Within r2SCAN meta-GGA, Fe substituting for Ni (FeNi) (site 3 of 3) in Ni5Pt6Si [C2/m] (1 of 15 replaced) (remark: doubtful: the run may have ended in a false, metastable or unconverged electronic or spin state) is found to have a substitution energy of -0.63 eV.

Within r2SCAN meta-GGA, Zn substituting for Au (ZnAu) (12-fold site) in Au6CaGe2 [P4/mmm] (1 of 24 replaced) is found to have a substitution energy of -0.37 eV.

Within r²SCAN+rVV10, Ag substituting for Cu (AgCu) in L21 AlCu2Ti (1 of 16 replaced) is found to have a substitution energy of 0.79 eV.

Hg substituting for Ga (10-fold site) in ScPdGa4 [P21/m] (1 in 16) was studied in r2SCAN meta-GGA, where its substitution energy equals 0.53 eV.

Within rMS-RPBEl, Al substituting for Pd in PdF2 [Pa-3] (1 in 8) (remark: doubtful: it includes the strain energy of another functional's geometry) is found to have a substitution energy of -7.87 eV.

Within optB88-vdW, I substituting for Se (ISe) in rocksalt scandium monoselenide (1 of 16 replaced) (remark: doubtful: it includes the strain energy of another functional's geometry) is found to have a substitution energy of 2.22 eV.

Within PET-OMat-S (machine-learned potential), Bi substituting for Sb (BiSb) in Sc2Y2CSb2 [I4/mmm] (1 of 10 replaced) is found to have a substitution energy of 0.65 eV.

N substituting for O (NO) (2-fold site) in Li2SO4 (lithium sulfate) [Cmcm] (1 of 24 replaced) was studied in HSE06 hybrid DFT, where its substitution energy equals 5.09 eV.

Nb substituting for Zr (NbZr) in AgAuZrMg [F-43m] (1 of 8 replaced) was studied in HSE06 hybrid DFT (remark: doubtful: it includes the strain energy of another functional's geometry), where its substitution energy equals 1.49 eV.

Within r2SCAN meta-GGA, Si substituting for Al (SiAl) in Al2Ni5Ge [C2/m] (1 of 8 replaced) is found to have a substitution energy of 0.20 eV.

Ge substituting for Zn (GeZn) in Zn2SiO4 (zinc silicate) [I-42d] (1 of 8 replaced) was studied in r2SCAN meta-GGA, where its substitution energy equals 2.68 eV.

Ir substituting for Pt (next to 6 Al, 2 Ni and 4 Pt) in Pt3NiAl2 [C2/m] (1 in 18) was studied in HSE06 hybrid DFT, where its substitution energy equals 0.58 eV.

Within PET-OMat-S (machine-learned potential), Pb substituting for Ga in NaIn2GaF6 [Fm-3m] (1 in 4) is found to have a substitution energy of 1.70 eV.

Y substituting for Sc in ScCu5Sn2 [P4/mmm] (1 in 4) was studied in vdW-DF2 (remark: doubtful: it includes the strain energy of another functional's geometry), where its substitution energy equals -0.14 eV.

P substituting for Se (PSe) (site 1 of 3) in Rb2Sb2SSe3 [P1] (1 of 12 replaced) was studied in r2SCAN meta-GGA, where its substitution energy equals 2.01 eV.

Within r2SCAN meta-GGA, Zn substituting for Pt (ZnPt) (5-fold site) in GaPt2CaSi [Cmme] (1 of 12 replaced) is found to have a substitution energy of 1.55 eV.